Y2CI2 (space group R-3m) by HSE06 -> calculated lowest direct bandgap 1.56 eV
4-nm-thick Ga24In12N36 containing Li–O pairs by VASP (HSE06 on PBE+U geometries) -> defect level position above Ev 0.6956 eV, activation energy for electron capture 0.202 eV, log₁₀ of the Shockley-Read-Hall (SRH) carrier lifetime -7.24 s, log10 of the internal quantum efficiency (IQE) at 10 A/cm² 1.64 %
AlSBr (space group I212121) by r2SCAN+rVV10 -> net spin moment 0.00 μB/atom
ZrRhGe (space group Pnma) by r²SCAN -> net spin moment 0.00 μB/atom
PrZrN2 (space group R-3m) by r²SCAN -> density ρ 7.50 g/cm^3, energy above the lowest-energy combination of other phases -8 meV per atom, DOS(EF) 0.25 per eV per atom
YZnAsO (space group P4/nmm) by r²SCAN -> static dielectric constant for point-charge screening 24.9
Lu2CdSe4 (space group P2/c) by r2SCAN+rVV10 -> net spin moment 0.00 μB/atom
LiCu2I3 (space group P3m1) by HSE06 -> calculated E_gap 3.04 eV
LaRu2Si2 (space group I4/mmm) by r2SCAN+rVV10 -> density ρ 7.46 g/cm^3, energy above the lowest-energy combination of other phases -107 meV per atom, energy of cohesion 6.39 eV atom⁻¹, DOS(EF) 0.38 per eV per atom
Bi(IO3)2Br (space group C2) by r²SCAN -> effective hole mass mh* along the direction of largest mass 2.94 mₑ, energy separation between the highest and second-highest valence bands at the VBM k-point 0.23 eV, minimum energy separation to the next conduction band for states near the CBM 0.43 eV, minimum VB1–VB2 splitting over states near the VBM 0.11 eV
BaPtGa (space group P213) by r2SCAN+rVV10 -> net spin moment 0.00 μB/atom
TiTaC2(10-14) surface (space group R-3m) by PET-MAD, on a structure that it relaxed and DFT didn't -> Cl adsorption energy from a machine-learned potential (structure relaxed with the same potential) -1.10 eV, E_ads(OH) from MLIP relaxation -0.57 eV, chlorine adsorption energy minus OH adsorption energy, relaxed and evaluated with a machine-learning interatomic potential -0.53 eV
EuIr2B2 (space group I4/mmm) by PBE -> net spin moment 1.37 μB/atom
HfS2 (space group P63/mmc) by r2SCAN+rVV10 -> calculated offset of the lowest direct gap above the band gap Eg in a free-standing single layer 0.29 eV, depth of the highest occupied state below the vacuum level in an isolated layer 7.22 eV, vacuum level difference across the freestanding monolayer 0.00 eV, calculated bandgap difference ΔEg (isolated layer minus bulk crystal) 0.96 eV, isolated-layer net areal moment density m/A 0 μB per nm²
KLi2TaTe4 (space group I-42m) by r2SCAN+rVV10 -> formation energy -0.76 eV atom⁻¹
TlPb2O2Br3(001) surface (space group C2/m) by optB86b-vdW -> γ_surf 0.30 J/m²
SmCo2B2 (space group I4/mmm) by r²SCAN -> mean atomic volume 12.3 Å³/atom
SiC: 4H-SiC with 3 N added and 1 C removed, structure b4375c by r²SCAN -> ΔE vs. initial structure -2.04 eV
BaLaAl4H (space group P3m1) by r²SCAN -> density ρ 3.79 g/cm^3, energy of cohesion 3.66 eV atom⁻¹, DOS(EF) 0.327 per eV per atom
Ni5Al (space group P2/m) by r²SCAN -> density ρ 8.13 g/cm^3, energy above the lowest-energy combination of other phases 76 meV per atom, energy of cohesion 4.68 eV atom⁻¹, DOS(EF) 0.84 per eV per atom
IrGa2(110) surface (space group Fm-3m) by r²SCAN -> work function Φ 4.61 eV
LaNiC2 (lanthanum nickel carbide) (space group Amm2), (111) surface plane by RPBE (remark: on the Ni side of (111), nearest to C and Ni) -> RPBE activation energy for N2 dissociation from the gas phase 1.55 eV, RPBE energy barrier for N2 dissociation from the molecularly adsorbed state 2.14 eV, RPBE transition-state energy for N2 dissociation 1.55 eV, E_ads(dissociated N2, adjacent fragments, RPBE) -0.25 eV
Pt3P2(121) surface (space group Pccn) by r²SCAN -> work function Φ 5.11 eV
BaSrCu4 (space group P6/mmm), (0001) surface by r²SCAN -> work function Φ 1.92 eV
ThNH (space group F-43m) by r2SCAN+rVV10 -> formation energy -1.50 eV atom⁻¹
HfO2: polar orthorhombic HfO2 with 1 Si, 1 Y and 1 H added, and 2 Hf removed, structure 9f6673 by r²SCAN -> ΔE vs. initial structure -0.46 eV
Sc2PI2 (space group R-3m) by vdW-DF3-opt2 -> density ρ 4.76 g/cm^3, energy above the lowest-energy combination of other phases -66 meV per atom, DOS(EF) 0.34 per eV per atom
Ta2N3F (space group C2/m) by r²SCAN -> density ρ 8.55 g/cm^3, energy above the lowest-energy combination of other phases 58 meV per atom, energy of cohesion 6.85 eV atom⁻¹
NbP2 (niobium diphosphide) (space group C2/m), (001) surface plane by r²SCAN -> γ_surf 1.73 J/m²
ErNi2As2 (space group I4/mmm) by LDA -> formation energy -0.82 eV atom⁻¹
BiSCl (bismuth sulfochloride) (space group P21/m), (10-4) surface plane by r2SCAN+rVV10 -> γ_surf 0.26 J/m²
RbAcRh4As4 (space group P4/mmm) by r2SCAN+rVV10 -> density ρ 8.07 g/cm^3, energy above the lowest-energy combination of other phases 51 meV per atom, energy of cohesion 4.83 eV atom⁻¹, DOS(EF) 0.50 per eV per atom